First-principles data

Compound	Space group	Functional	Result
Ti5Nb2Au	I4/mmm	r2SCAN meta-GGA	DOS at the Fermi level (SOC included) 1.10 per eV per atom
MgRuIr6	P4/mmm	r2SCAN meta-GGA	DOS at the Fermi level (SOC included) 0.69 per eV per atom; cohesive energy per atom with spin-orbit coupling (SOC) 5.91 eV per atom
CaPt2Ga2	I4/mmm	r2SCAN meta-GGA	DOS at the Fermi level (SOC included) 0.31 per eV per atom
CrNi5Pt6	Immm	r2SCAN meta-GGA	DOS at the Fermi level (SOC included) 1.03 per eV per atom; cohesive energy per atom with spin-orbit coupling (SOC) 4.94 eV per atom
Ta4NbW5	P4/mmm	r2SCAN meta-GGA	DOS at the Fermi level (SOC included) 0.76 per eV per atom; cohesive energy per atom with spin-orbit coupling (SOC) 7.52 eV per atom
Nb11Co4Ir9	Cmmm	r2SCAN meta-GGA	DOS at the Fermi level (SOC included) 0.47 per eV per atom; cohesive energy per atom with spin-orbit coupling (SOC) 6.53 eV per atom
AgCu2IrCl8	P-1	r2SCAN meta-GGA	DOS at the Fermi level (SOC included) 0.47 per eV per atom
IrPd12Pt3	P4/mmm	r2SCAN meta-GGA	DOS at the Fermi level (SOC included) 1.61 per eV per atom
YCuPb	P63mc	r2SCAN meta-GGA	DOS at the Fermi level (SOC included) 0.12 per eV per atom
NaAgPo	P4/nmm	r2SCAN+rVV10	DOS at the Fermi level (SOC included) 0.00 per eV per atom
SrIr2Zn2	I4/mmm	r2SCAN meta-GGA	DOS at the Fermi level (SOC included) 0.18 per eV per atom
Sr6Au5Sb	Immm	r2SCAN meta-GGA	DOS at the Fermi level (SOC included) 0.47 per eV per atom
BaBiSb	P3m1	r2SCAN+rVV10	DOS at the Fermi level (SOC included) 0.18 per eV per atom
Ca2Au2In	P4/mbm	r2SCAN meta-GGA	DOS at the Fermi level (SOC included) 0.54 per eV per atom
La4BiAsSe2	P2/m	r2SCAN+rVV10	DOS at the Fermi level (SOC included) 0.43 per eV per atom
Pt3CuB	C2/m	r2SCAN meta-GGA	DOS at the Fermi level (SOC included) 0.34 per eV per atom; cohesive energy per atom with spin-orbit coupling (SOC) 5.32 eV per atom
Ta15W	Pm-3m	r2SCAN meta-GGA	DOS at the Fermi level (SOC included) 1.23 per eV per atom; cohesive energy per atom with spin-orbit coupling (SOC) 7.53 eV per atom
V6AlSn	Pm-3	r2SCAN meta-GGA	DOS at the Fermi level (SOC included) 0.81 per eV per atom
Hf2MnRu	P4/mmm	r2SCAN meta-GGA	DOS at the Fermi level (SOC included) 0.69 per eV per atom; cohesive energy per atom with spin-orbit coupling (SOC) 5.78 eV per atom
Ta3Rh2Ir	P4/mmm	r2SCAN meta-GGA	DOS at the Fermi level (SOC included) 0.71 per eV per atom; cohesive energy per atom with spin-orbit coupling (SOC) 7.13 eV per atom
La7PdPt4	Cm	r2SCAN meta-GGA	DOS at the Fermi level (SOC included) 0.77 per eV per atom
NbRhPtZn	I-4m2	r2SCAN meta-GGA	DOS at the Fermi level (SOC included) 0.33 per eV per atom; cohesive energy per atom with spin-orbit coupling (SOC) 5.19 eV per atom
Ba3Au2Sn3	Cmcm	r2SCAN meta-GGA	DOS at the Fermi level (SOC included) 0.70 per eV per atom
Ca3Zn2Sb4	C2/m	r2SCAN+rVV10	DOS at the Fermi level (SOC included) 0.16 per eV per atom
Y6CTe2	P21/c	r2SCAN+rVV10	DOS at the Fermi level (SOC included) 0.74 per eV per atom
Y3Te4	C2/m	r2SCAN+rVV10	DOS at the Fermi level (SOC included) 0.31 per eV per atom
YPt9Ga2	P4/mmm	r2SCAN meta-GGA	DOS at the Fermi level (SOC included) 0.63 per eV per atom
Mg5Sn4Bi	P4/mmm	r2SCAN meta-GGA	DOS at the Fermi level (SOC included) 0.38 per eV per atom
Sc3AuC	I4/mcm	r2SCAN meta-GGA	DOS at the Fermi level (SOC included) 0.88 per eV per atom
Mn2Rh5SnB2	P4/mbm	r2SCAN meta-GGA	DOS at the Fermi level (SOC included) 0.19 per eV per atom
Cu2IrS4	Imma	r2SCAN meta-GGA	DOS at the Fermi level (SOC included) 0.64 per eV per atom; cohesive energy per atom with spin-orbit coupling (SOC) 4.03 eV per atom
ScHfS3	P-6c2	r2SCAN meta-GGA	DOS at the Fermi level (SOC included) 0.21 per eV per atom; cohesive energy per atom with spin-orbit coupling (SOC) 5.68 eV per atom